{"formula": "reaction H2O2 + Al(OH)2(OAl(OH)2(H2O))(H2O) → Al(OH)2(OOH)(H2O) + Al(OH)3(H2O) in water", "case": "solutes in molecular (undissociated) form, 1 M in pure water, implicit solvation only", "xc": "r²SCAN-D4/SMD//B3LYP-D4", "remark": "checked against only a few measurements", "Gibbs free energy change for the reaction at 25 °C [kJ mol⁻¹]": 56.1}
{"formula": "polar orthorhombic (Pca21) Hf0.5Zr0.5O2 with Ti on 6.25% of the cation sites", "case": "(111) film at +3% biaxial strain, one quasi-random Hf15Zr15Ti2O64 cell, single domain, axis 1 the long one and 3 along the polarization as counted from fluorite", "xc": "r²SCAN+rVV10", "remark": "not checked against measurements; linear only in small strains", "second-order elastic constant C44 [GPa]": 72, "second-order elastic constant C55 [GPa]": -202, "second-order elastic constant C66 [GPa]": 76}
{"formula": "freestanding (010)-oriented ZrO2 thin film 6 cation layers thick, cut from the ferroelectric orthorhombic Pca2_1 phase", "case": "c as the polar axis, uptake of 2 HF per surface in a 27 Å² cell", "xc": "r²SCAN on r²SCAN+rVV10 geometries", "remark": "not checked against measurements", "surface energy γ (mean of both faces, relative to the crystal and free HF at 0 K) [J/m^2]": -0.90, "energy measured from the monoclinic (P21/c) bulk and a reservoir of free HF at 0 K [meV per cation]": -200.8, "E_rel of the parent crystal (reference: bulk monoclinic P21/c) [meV per cation]": 50.0, "ΔE_ads per HF vs. the bare slab (exothermic if negative) [eV]": -2.311}
{"formula": "aqueous cleavage of the Sb-O bond of Sb(OH)2-OSb(OH)2 (a cluster model of the native oxide of a III-V compound of Sb) by H3PO4", "case": "3 additional explicit H₂O, etchant at 1 mol L⁻¹, associative reaction path", "xc": "ωB97M-V/C-PCM//B3LYP-D4", "remark": "this method missed its lab check", "free energy of the pre-reaction complex with respect to the isolated reactants at 25 °C [kJ mol⁻¹]": 31.0, "ΔG‡(TS1) vs. separated reactants (Sb–O formation + H transfer, 25 °C) [kJ mol⁻¹]": 40.4, "G(adduct intermediate) − G(separated reactants) at 25 °C [kJ mol⁻¹]": 6.1, "free energy of the product complex with respect to the isolated reactants at 25 °C [kJ mol⁻¹]": 25.7}
{"formula": "Mo1 Si2", "case": "[001]-oriented step edge on the (110) face, C11b structure, unreconstructed, one layer high, from the vicinal (530) surface with terraces 9.0 Å wide", "xc": "LDA on rescaled PBEsol geometries", "remark": "the same calculation in r2SCAN+rVV10 missed its lab check", "step energy per repeat unit along the edge [meV]": 1322, "formation energy per unit length of step edge [meV/Å]": 169.6}
{"formula": "RuCp2 adsorbed on Si0.5Ge0.5(100)-(2×1), with one H on each dimer atom", "case": "undissociated, 0.82 molecules/nm²", "xc": "RPA@PBEsol//r²SCAN+rVV10", "remark": "not checked against measurements; one random arrangement of the alloy", "electronic adsorption energy ΔE_ads, exothermic negative [eV]": -0.46}
{"formula": "GaF3(01-12) plus one GaF3 unit", "case": "reaction Ga* + 3 F* + 3 Hhfac(g) → Ga(hfac)3(g) + 3 HF(g) at the added Ga atom (originally bonded to 6 F), lateral cell area of 2.01 nm²", "xc": "HSE06-D3(BJ)//r²SCAN+rVV10", "remark": "r2SCAN+rVV10 missed its lab check on which materials etch", "energy of the overall reaction per atom removed [eV]": 1.06}
{"formula": "gas-phase dissociative electron attachment e⁻ + ZrF4(SMe2) → ZrF3(SMe2)⁻ + F", "xc": "ωB97M-V//ωB97X-D3(BJ)", "remark": "not checked against measurements; a ground state's spin is unsure", "thermochemical onset at 0 K [eV]": 6.27}
{"formula": "an O vacancy in amorphous In-Ga-Zn oxide (In:Ga:Zn = 2:1:1)", "case": "mean over sites, Fermi level at the conduction band minimum, against ½O2", "xc": "HSE06", "remark": "a learned potential made the glass; not checked against measurements", "defect formation energy, q = +2 [eV]": 2.93}
{"formula": "non-crystalline In–Ga–Zn oxide with [In]:[Ga]:[Zn] = 10:1:1", "case": "O atom (neighbours In at 2.13 Å (which has 5 O), In at 2.14 Å (5 O), In at 2.16 Å (5 O), In at 2.22 Å (6 O)), defect-free cell from quench 3, reconstructed into a lower-energy geometry, 1 eV spectral smearing, energy scale anchored to the experimental peak of ZnO", "xc": "r²SCAN with half a core hole", "remark": "not checked against measurements; a learned potential made the glass", "X-ray absorption cross-section σ at O K-edge peak 1 of 4 [Mb]": 1.02, "O K-edge absorption cross section at the 2nd of 4 peaks [Mb]": 0.78, "σ_abs at the 3rd of 4 O K-edge peaks [Mb]": 0.78, "absolute height of the 4th of 4 oxygen K-edge XAS peaks [Mb]": 0.50}
{"formula": "amorphous gallium-zinc oxide (1:1 Ga:Zn)", "case": "Zn atom (bonded to 4 O at 1.89 to 2.11 Å), defect-free quenched configuration #2", "xc": "r²SCAN with semicore states", "remark": "such values missed their lab check; a learned potential made the glass", "nuclear quadrupole coupling constant C_Q of ⁶⁷Zn [MHz]": 19.9}
{"formula": "an isolated pair of neutral Na and W atoms", "case": "lowest electronic state found, classical scattering by the repulsive part of the potential, by centre-of-mass energy", "xc": "scalar-relativistic MP2", "remark": "not checked against measurements; less sure, as one determinant describes the pair poorly", "diffusion cross section at 100 eV [Å²]": 3.62, "diffusion cross section at 300 eV [Å²]": 2.10, "diffusion cross section at 1000 eV [Å²]": 1.09, "diffusion cross section at 3000 eV [Å²]": 0.546}
{"formula": "an adlayer of atomic Cl on Si-terminated PtSi(011) (axes b < a < c)", "case": "1.58 nm² cell", "xc": "r²SCAN+rVV10//rev-vdW-DF2", "remark": "not checked against measurements; the surface itself rearranges; lies above a mixture of thinner and denser layers in rev-vdW-DF2", "mean formation energy per adsorbate at 8.9 per nm², against Cl2(g) [eV]": -1.99}
{"formula": "CH3CH(ads) → CH3(ads) + CH(ads) on NiSi(010) (Ni–Si termination, axis order b < a < c)", "xc": "r²SCAN+rVV10//rev-vdW-DF2", "remark": "not checked against measurements", "ΔE of reaction with adsorbates at infinite separation [eV]": -0.27}
{"formula": "gas-phase protolysis Al(CH3CH(CH3)O)(CH3)2 + HCOOH → Al(CH3CH(CH3)O)(HCOO)(CH3) + CH4", "xc": "ωB97X-D3(BJ)", "entropy of reaction at 298 K and 1 bar [J/(mol K)]": -55.5, "zero-point vibrational energy contribution to the heat of reaction [kJ mol⁻¹]": 1.4}
{"formula": "hexagonal Be1 O1", "sg": "P6_3mc, No. 186", "case": "1/3[-12-10](10-10) slip, d = 1.55 Å between the atomic planes on either side of the cut", "xc": "PBEsol on r²SCAN geometries", "remark": "not checked against measurements", "unstable stacking-fault energy, relaxed only along the normal [mJ/m²]": 2567}
{"formula": "a-SiO2 with OH:Si = 1:6 (Si36O75H6 cell)", "case": "one CO molecule, at the migration bottleneck of one model cell, inside a ring containing 12 Si and 12 O, centre 0.5 Å from the nearest atom of the guest-free glass, minimum guest–host distance 2.50 Å (C–H)", "xc": "rev-vdW-DF2 on r²SCAN+rVV10 geometries", "remark": "not checked against measurements; the glass is a bond-switching model; the top is approximate, as no saddle converged", "percolation barrier for permeation through the glass, measured from the free gas [eV]": 0.63, "diffusion barrier (highest point on the lowest-barrier path through the glass, relative to the lowest-energy site) [eV]": 0.89}
{"formula": "perovskite SrTiO3", "case": "(001) film at 0% biaxial strain, space group P1, pseudocubic axes a ≤ b", "xc": "LDA", "remark": "the same calculation in PBEsol on the r2SCAN+rVV10 structure missed its lab check; its symmetry isn't settled", "ion-clamped dielectric constant in the a direction": 6.31, "ε_∞ along b": 6.31, "high-frequency relative permittivity parallel to the c axis": 6.37}
{"formula": "clean TiN(100)", "case": "(cyclopentadienyl)tris(dimethylamido)hafnium adsorbed, 1.16 nm² periodic slab, gas held at 10 Pa", "xc": "transition-state theory on rev-vdW-DF2//r²SCAN+rVV10", "remark": "not checked against measurements; crowded by its periodic images", "base-10 logarithm of the equilibrium fractional coverage of the intact adsorbate at 250 °C, without reactions": -4.4}
{"formula": "SiMe3(NHSiMe3) adsorbed on Si(100)-(2×1), with one H on each dimer atom", "case": "undissociated, 0.85 molecules/nm²", "xc": "RPBE-D3//r²SCAN+rVV10", "remark": "not checked against measurements", "electronic adsorption energy ΔE_ads, exothermic negative [eV]": -0.49}
{"formula": "isolated system of one neutral phosphorus atom and one neutral tellurium atom", "case": "lowest electronic state found, interaction energy divided by the bare nuclear Coulomb repulsion", "xc": "scalar-relativistic r²SCAN", "remark": "not checked against measurements", "screening function Φ(R = 2 Å)": -0.000407, "screening function Φ(R = 2.2 Å)": -0.000621}
{"formula": "gaseous GeHBr", "case": "name: bromogermylene", "xc": "ωB97M-V//ωB97X-D3(BJ)", "ionization energy without geometry relaxation [eV]": 9.45}
{"formula": "elementary step CH3NH* → CH3N* + H* at the Al/Sc-terminated (111) surface of Al3Sc", "xc": "harmonic transition-state theory on RPBE//rev-vdW-DF2", "log10 k_f(200 °C) in s⁻¹": 4.7, "log10 k_f(300 °C) in s⁻¹": 6.2, "log10 k_f(400 °C) in s⁻¹": 7.2, "log10 of the reverse reaction rate per site in s⁻¹ at unit coverages and 300 °C": 1.1}
{"formula": "the gas-phase reaction SiH3N(CH3)2 → SiHN(CH3)2 + H2", "xc": "transition-state theory on r²SCAN-D4//PBE0-D3(BJ) with Lindemann falloff", "remark": "the same calculation in ωB97M-V missed its lab check on main-group rates", "log10 k(T, p) in s⁻¹ for T = 300 °C, p = 100 Pa, bath gas N2": -8.3}